Computed values

r2SCAN meta-GGA predicts that Sc4AgAu2Ga (R-3m) has an EFG Vzz (Ag) of -1.19 ×10²¹ V/m², a (Vxx − Vyy)/Vzz at the Ag site of 0.00 and an EFG Vzz (Ga) of -0.03 ×10²¹ V/m².
r2SCAN meta-GGA predicts that Sc2Hf2C3 (No. 12) has a C11 of 327 GPa, a C12 of 76.0 GPa, a C13 of 60.2 GPa, a C22 of 347 GPa, a C23 of 64.9 GPa and a C33 of 309 GPa.
HSE06 hybrid DFT gives C14H18N2O (No. 2) a theoretical minimum direct band gap of 3.72 eV and a theoretical band gap with SOC of 3.70 eV.
r2SCAN+U predicts that NbW3(PO4)6 (No. 1) has a mean Bader basin volume V_Bader of Nb of 8.9 Å³, a mean Bader basin volume V_Bader of W of 10.8 Å³, a mean Bader basin volume V_Bader of P of 2.8 Å³ and a mean Bader basin volume V_Bader of O of 16.2 Å³.
r2SCAN meta-GGA predicts that Sr2Pt2Zn (No. 15) has a number of 5d electrons per platinum atom in filled states of 9.4, an occupied Pt 5d band center relative to the Fermi level of -3.04 eV, a number of 3d electrons per zinc atom in filled states of 10 and an occupied Zn 3d band center relative to the Fermi level of -7.24 eV.
r2SCAN meta-GGA gives ruthenium-99 Mössbauer spectra of NiRuPt2 (No. 47) a Ru Mössbauer shift δ (w.r.t. Ru metal) of -0.26 mm/s, an eQV_zz(Ru) of 0.15 mm/s, an EFG Vzz (Ru) of 1.98 ×10²¹ V/m² and a (Vxx − Vyy)/Vzz at the Ru site of 0.11.
r2SCAN+U+rVV10 gives KCoIrCl6 (No. 5) a ΘCW of -0.67 K.
r2SCAN meta-GGA gives Sr2MgAu4Al3 (No. 115) a plasma frequency ωp of 4.68 eV, a √⟨v_F²⟩ of 5.87 ×10⁵ m/s, a resistivity–mean free path product (ρλ) of 14.2 ×10⁻¹⁶ Ω m², a minimum unscreened plasma frequency of 3.83 eV, a plasma frequency along the direction where it is highest of 5.05 eV and a resistivity × MFP along the best axis of 11.9 ×10⁻¹⁶ Ω m².
r2SCAN meta-GGA predicts that Cu2ZnInS4 (No. 121) has a Cu–S nearest-neighbor distance of 2.29 Å, a Zn–S nearest-neighbor distance of 2.33 Å and an In–S nearest-neighbor distance of 2.47 Å.
r2SCAN+U predicts that Cs2RbMnF6 (I4/m) has an energy above hull (E_hull) of 0.0 meV per atom and a ρ of 4.40 g cm⁻³.
r2SCAN+rVV10 predicts that C17H15BrO4 (No. 2) has a formation energy per atom of -0.20 eV/atom.
r2SCAN meta-GGA predicts that SrY4Au5 (No. 123) has a N(EF) of 0.55 per eV per atom.
r2SCAN meta-GGA gives Ba2Pd6GeTe (No. 12) an average net Bader charge per Ba atom of 1.35 e, an average net Bader charge per Pd atom of -0.44 e, an average net Bader charge per Ge atom of 0.21 e and an average net Bader charge per Te atom of -0.29 e.
r2SCAN+U+rVV10 predicts that scacchite (MnCl2) has a mean Mn spin magnetic moment including the spin polarization it induces of 5 μ_B.
r2SCAN meta-GGA predicts that RbPaTiO5 (C2/c) has an electron DOS effective mass of 33 m₀, an effective density of states for electrons at T = 300 K of 4.8e+21 cm⁻³, an energy offset of the second conduction band from the first of 0.00 eV, a hole effective mass mp* of 2.4 m₀, a mh* (DOS) of 3.2 m₀ and a 300 K effective density of valence-band states NV of 1.4e+20 cm⁻³.
r2SCAN meta-GGA predicts that ScHf2CuAu2Zn3 (No. 38) has a bulk modulus of 129 GPa.
r2SCAN+U shifted to the HSE06 gap predicts that CdFeNpO6 (P42nm) has a theoretical absorption onset relative to the band gap of 0.05 eV, a direct optical absorption onset E_onset at 10 μm⁻¹ of 3.15 eV, a direct contribution to the absorption coefficient at 589 nm of 0.00 per μm and an ideal solar cell efficiency for a 0.5 μm thick absorber with direct absorption only of 12.2 %.
HSE06 hybrid DFT gives RbIn2UBr6 (No. 146) a theoretical minimum direct band gap of 2.99 eV.
r2SCAN meta-GGA gives NiRh4Ge2 (No. 166) a spectral extent of optical hyperbolicity of 0.00 eV and an avg. Im ε_inter for λ from 800 to 2500 nm of 42.
r2SCAN meta-GGA predicts that Sr8CrRh3O16 (I-42m) has a V/N of 13.4 A^3/atom.
r2SCAN meta-GGA gives Sr2CuZn2 (C2/m) an ε″ (interband, 3 eV) of 4.0 and an ε″ (interband, 5 eV) of 2.4.
r2SCAN meta-GGA predicts that MgPdCuAu (No. 216) has a DOS(EF) (with SOC) of 0.34 per eV per atom.
r2SCAN meta-GGA gives Cr2CoNi (No. 47) a Cr–Co nearest-neighbor distance of 2.53 Å and a Cr–Ni nearest-neighbor distance of 2.53 Å.
r2SCAN meta-GGA predicts that TiPtSi (No. 216) has an energy above hull (E_hull) of 12 meV per atom, an E_coh per atom of 6.07 eV/atom, a ρ of 8.91 g cm⁻³ and a ΔHf (incl. SOC) of -1.059 eV/atom.
r2SCAN meta-GGA gives GaSn (No. 63) an ε″ (interband, 3 eV) of 7.0 and an ε″ (interband, 5 eV) of 2.5.
r2SCAN meta-GGA gives ScPd2Au (Pmmn) an ε″ (interband, 0.5 eV) of 54, an ε″ (interband, 0.75 eV) of 31, an ε″ (interband, 1 eV) of 22, an ε″ (interband, 1.25 eV) of 16, an ε″ (interband, 1.5 eV) of 16 and an ε″ (interband, 2 eV) of 16.
r2SCAN meta-GGA gives La2AuGa2 (No. 12) a spectral extent of optical hyperbolicity of 0.00 eV and an avg. Im ε_inter for λ from 800 to 2500 nm of 34.
r2SCAN meta-GGA gives CaTiO3 (No. 167) a VB1–VB2 splitting of 0.10 eV.
r2SCAN shifted to the HSE06 gap predicts that Ba2CePuO6 (No. 14) has a direct optical absorption onset E_onset at 1 μm⁻¹ of 3.27 eV, a theoretical absorption onset relative to the band gap of 0.27 eV, a direct optical absorption onset E_onset at 10 μm⁻¹ of 3.48 eV, a direct contribution to the absorption coefficient at 589 nm of 0.00 per μm and an ideal solar cell efficiency for a 0.5 μm thick absorber with direct absorption only of 2.4 %.
r2SCAN meta-GGA predicts that ruthenium-99 Mössbauer spectra of HfRuSi (No. 46) has an average isomer shift relative to Ru metal of -0.24 mm/s.
r2SCAN meta-GGA gives Fe2MnGa (F-43m) a reflectance at a wavelength of 450 nm of 49 %, a reflectance at a wavelength of 550 nm of 52 %, a reflectance at a wavelength of 633 nm of 48 % and a reflectance at a wavelength of 650 nm of 48 %.
r2SCAN+rVV10 predicts that PtF5 (No. 15) has a shear modulus of elasticity of 17.4 GPa, an E-modulus of 43.4 GPa, a Poisson's ratio of 0.25, a ρ of 6.44 g cm⁻³, a modulus of hydrostatic compression of 24.0 GPa and a universal elastic anisotropy index of 2.1.